DFT results

When Fe6In2N (P4/mmm) is calculated with GGA-PBEsol (remark: doubtful), the density is 8.970 g/cm³.